First-principles data

At the BLYP level, rhombohedral ScVO3 (R3c) (remark: doubtful: it includes the strain energy of another functional's geometry) shows a mixing enthalpy with respect to R-3c V2O3 and R-3c Sc2O3 of 17.41 meV/atom.

According to BLYP, ScV3O6 (R3) (remark: doubtful: it includes the strain energy of another functional's geometry) has a mixing enthalpy with respect to R-3c V2O3 and R-3c Sc2O3 of 17.91 meV/atom.